compound & symmetry & case & method & remark & specific surface energy [J m-2] \\
\hline
Y3Pd2Zn9 & Immm & (011) surface & DFT-r2SCAN & - & 1.29 \\
WGe2 (tungsten digermanide) & Pnma & (113) surface plane & DFT-r2SCAN & - & 1.87 \\
Ga2Fe6B & Fm-3m & (100) surface plane & DFT-r2SCAN & - & 1.85 \\
AuSe4S2Br2 & P-1 & (100) surface plane & r2SCAN+rVV10 & - & 0.21 \\
Mn2BaP2 & I4/mmm & (001) surface plane & DFT-r2SCAN & may be polar & 1.31 \\
Ga2SiTe & I-42d & (110) surface plane & DFT-r2SCAN & - & 0.68 \\
TiY8N6 & R-3 & (2-1-19) surface plane & DFT-PBEsol & - & 1.16 \\
Zn3CdO4 & P3m1 & (11-21) surface plane & DFT-r2SCAN & - & 1.10 \\
MoTaCa2O6 & P21/c & (100) surface plane & r2SCAN+U & - & 1.56 \\
MgRb2Te2 & Ibam & (100) surface plane & r2SCAN+rVV10 & - & 0.30 \\
Zr3Hf6N & Cmc21 & (061) surface plane & DFT-r2SCAN & - & 1.97 \\
Hf2Te3 & R-3 & (2-1-16) surface plane & DFT-r2SCAN & - & 0.56 \\
Ga3Ni4Sc2 & R-3m & (10-14) surface plane & DFT-r2SCAN & - & 1.54 \\
Mn5O8 & C2/m & (31-1) surface & DFT-r2SCAN & - & 0.96 \\
AlMn3Nb2 & P63/mmc & (20-21) surface plane & DFT-r2SCAN & - & 2.28 \\
Sn2Ba3P4 & P21/c & (130) surface plane & r2SCAN+rVV10 & - & 0.65 \\
rutile-type manganous fluoride & - & (101) surface plane & r2SCAN+U & - & 0.62 \\
In3ZrMg2 & P4/mmm & (103) surface plane & DFT-r2SCAN & - & 0.70 \\
Sc4ZrN5 & I4/m & (001) surface & DFT-r2SCAN & - & 1.44 \\
Cd5Na7 & C2/m & (201) surface plane & r2SCAN+rVV10 & - & 0.37 \\
Ga2AgLiTe4 & I-4 & (110) surface plane & DFT-r2SCAN & - & 0.31 \\
Rb2S & Pnma & (111) surface & r2SCAN+rVV10 & - & 0.37 \\
Y4CN & C2/m & (31-1) surface plane & DFT-r2SCAN & - & 0.99 \\
Ag4TeS5 & I4/m & (001) surface plane & DFT-r2SCAN & - & 0.34 \\
ZnCu2SiTe2Se2 & C2 & (101) surface plane & DFT-r2SCAN & - & 0.40 \\
AuBaSi & P-6m2 & (11-22) surface plane & DFT-r2SCAN & - & 0.69 \\
Cs4P2Se9 & C2/c & (010) surface plane & r2SCAN+rVV10 & - & 0.22 \\
PtNi4U & F-43m & (110) surface plane & DFT-r2SCAN & - & 2.18 \\
BaZn2O3 & Pna21 & (120) surface & DFT-r2SCAN & - & 0.84 \\
Bi2Tl3Rb3 & Cmcm & (101) surface plane & DFT-r2SCAN & - & 0.19 \\
Mn4AgSe8 & F-43m & (311) surface plane & DFT-r2SCAN & - & 0.36 \\
PbHf(BO3)2 & R-3 & (0001) surface & DFT-r2SCAN & - & 0.42 \\